Computed values

Crystal, Symmetry, Theory, Volume [Å^3/atom]
Ca2LaSc, P4mm, DFT-r2SCAN, 36.7